Simulation summary

compound; system; theory; remark; result
bare Ru(10-10); "reaction Ru(EtCp)2 → C14H17Ru* + H* (by C-H scission; Ru(EtCp)2 = bis(ethylcyclopentadienyl)ruthenium) at a full inhibitor layer of (dimethylamino)trimethylsilane (bound by SiMe3(NMe2) → SiC5H14N* + ½ H2; 2.2 per nm²), 0.92 nm² cell"; r2SCAN+rVV10; r2SCAN+rVV10's magnetism here may be an artefact; "interatomic distance between the reacting carbon and hydrogen atoms at the transition state 1.53 Å; interatomic distance between the reacting hydrogen and ruthenium atoms at the transition state 2.09 Å; interatomic distance between the reacting carbon and ruthenium atoms at the transition state 2.28 Å"
W(110) (clean surface); "reaction Mo(cht)(CO)3 → C10H7MoO3* + H* (by C-H scission; Mo(cht)(CO)3 = tricarbonyl(cycloheptatriene)molybdenum) at a full inhibitor layer of butanal (bound by butanal → C4H7O* + ½ H2; 4.0 per nm²), 1.48 nm² cell"; r2SCAN+rVV10; -; "interatomic distance between the reacting carbon and hydrogen atoms at the transition state 1.81 Å; interatomic distance between the reacting hydrogen and tungsten atoms at the transition state 2.15 Å; interatomic distance between the reacting carbon and tungsten atoms at the transition state 3.90 Å"